DFT results

PBEsol+DMFT run on ScNb2Al4 (No. 139) finished: largest long-lived d-shell local moment in the paramagnetic state = 0.038 μB, largest instantaneous d-shell magnetic moment = 1.756 μB, effective mass enhancement = 1.065
r²SCAN run on HfNbV2N4 (No. 156) finished: resistivity ρ at 300 K = 35.6 micro-ohm cm